Computed values

- Mo(CH3C(O)CC(CH3)O)(acac) adsorbed on Mo(110), acac: acetylacetonate: RPBE//rev-vdW-DF2 (remark: the same calculation in rev-vdW-DF2 missed its lab check) formation energy w.r.t. Mo(s) + CH4(g) + H2O(g) + H2(g) 10.82 eV
- Si–Si scission by OH⁻(aq) at SiH(OH)-Si in a Si(100) cluster model (edge site, H-terminated Si10 cage), microsolvated by 3 extra waters, 1 mol/L etchant, associative route: ωB97M-V/C-PCM//B3LYP-D4 (remark: this method missed its lab check) Gibbs free energy of association of the separated reactants into the reactant complex at 25 °C -21.1 kJ/mol, free energy of TS1 (Si–O formation with H transfer) relative to the isolated reactants at 25 °C 35.4 kJ/mol, relative free energy ΔG of the adduct IM1 at 25 °C (separated reactants taken as zero) -4.1 kJ/mol, G_rel of the second TS (Si–Si bond rupture, 25 °C, zero at the isolated reactants) 15.3 kJ/mol, Gibbs free energy of the second intermediate (bond cleaved, new group on the central atom) relative to the separated reactants at 25 °C -32.6 kJ/mol, Gibbs energy ΔG of transition state 3 (hydrogen transfer step) with respect to infinitely separated reactants at 25 °C -13.8 kJ/mol
- electron-attachment-induced cleavage of vapor-phase SiHF2I into neutral SiHFI and the atomic fluorine anion: CCSD(T)//ωB97X-D3(BJ) (remark: not checked against measurements) 0 K thermochemical threshold energy 3.37 eV
- reaction Ti(C6H6)2(g) + Al(C2H5)3(g) → TiAl(s) + 3/2 C6H6(g) + 9/2 C2H4(g): r2SCAN+rVV10//rev-vdW-DF2 (remark: this method missed its lab check, putting depositions too far uphill) E_elec(products) − E_elec(reactants) 2.57 eV, thermodynamic driving force as ΔG of reaction at 200 °C, each gas at 1 bar -0.35 eV, thermodynamic driving force as ΔG of reaction at 300 °C, each gas at 1 bar -0.91 eV, thermodynamic driving force as ΔG of reaction at 400 °C, each gas at 1 bar -1.47 eV
- monoclinic HfO2 (space group P21/c), interstitial Ni: r2SCAN with HSE06 band edges (remark: a lower state may be missing; such peaks were too low in GaN) luminescence band maximum for radiative capture of an electron by the defect with charge +2 1.82 eV
- α-quartz SiO2 (space group P3221, No. 154), vacancy–Mg defect pair (v_O–Mg_Si), charge -1, spin 1/2, about C1 symmetry, nucleus: O with 2 Si at 1.61 to 1.62 Å, 1.62 Å from the atom with the most spin: DFT-HSE06 local p-channel spin population (PAW-sphere projection) 0.056 electrons
- Ge (space group Fd-3m, No. 227), interstitial lithium at an extrinsic stacking fault (ESF) on the (111) plane, q = +1: r2SCAN (VASP) (remark: not checked against measurements) minimum segregation energy over sites in or beside the fault (negative for attraction) -0.094 eV
- Rh(CH2CHCH2)(CO)2(ads) → Rh(CO)2(ads) + CH2CHCH2(ads) on Rh(111): rev-vdW-DF2 (remark: this method puts whole depositions too far uphill) surface reaction energy ΔE, each adsorbate in its own cell -0.18 eV
- lone Hf atom on a substrate-free pristine 1T-HfS2 single layer, where the atom settles on the sheet: r2SCAN+rVV10 (remark: this method missed its lab check) absolute out-of-plane displacement from the sheet mid-plane 2.40 Å
- the reaction SiCl3I* → SiCl2I* + Cl* on Si-terminated tetragonal WSi2(112): RPBE//rev-vdW-DF2 E_a,app (from the gas-phase reactant) 0.89 eV
- 3C-SiC (F-43m) with Bi on 1.56% of the Si sites (7.6×10²⁰ cm⁻³), periodic array of neutral dopants, at the undoped r2SCAN lattice, no spin-orbit coupling: DFT-r2SCAN (remark: not checked against measurements) Fermi energy measured from the bottom of the conduction band in the dopant-free host with as many added electrons and a uniform neutralizing background 0.422 eV
- Cl–Si(100)(2×1) with one Si–Cl bond per dimer atom, Mo atom (in Cl2MoO2; bonded to 2 O and 2 Cl, and to Cl of the surface) of reacted MoO2Cl2 (turned into Cl3MoO2 (with Cl from the slab, on Si)), adsorbed at a surface density of 0.85 × 10¹⁴ per cm²: PBEsol ΔSCF on r2SCAN+rVV10 geometries (remark: its lab check passed, but had no case like this; its calibration, in a metal, may not carry over; other products may be lower; less sure, as electrons probably drifted into a level that the hole pulls down; functionals disagree widely; less sure for a transition metal in a compound) E_B(Mo 3d5/2) (adsorbate-free surface E_vac = 0, calibrated to one experimental line) 236.50 eV
- clean (001) surface of silicon with 2×1 periodicity, reaction Si2H6(g) → Si2H5* + H* (dissociative adsorption) at neighbouring atoms of two dimers in one row (bare Ge and bare Ge), 2.36 nm² surface cell: r2SCAN+rVV10 (remark: not checked against measurements) binding energy before reaction (negative if bound) -0.62 eV
- β-Si3N4(0001) with 6.0 NH2 and 6.0 NH per nm², band of the symmetric Hf-O stretch of O bonded to C and Hf (one mode per cell) at the reacting site after the step N-H* + Hf(OMe)4 → N-Hf(OMe)3* + MeOH, 1.5 nm² cell: r2SCAN+rVV10 (remark: the product may have lower forms; less sure, as it couples to atoms that were held) contrib. of named motion to band 47 %
- Ti at the Σ5 (310)[001] symmetric tilt grain boundary in fcc Cu, 1.24 solute atoms per nm²: DFT-r2SCAN (remark: this method missed its lab check) minimum segregation energy over all sites, relative to the most stable bulk Cu site (negative if bound) -0.82 eV
- CH3NH adsorbed on the Al/Ni-terminated NiAl(110) surface: optB88-vdW//rev-vdW-DF2 (remark: the same calculation in rev-vdW-DF2 missed its lab check) ΔE_f (vs. CH4(g), NH3(g), H2(g)) 0.42 eV